Calculated properties

sodium copper hydride NaCuH₃ in I4/mmm; r2SCAN; volume: 8.3 Å³/atom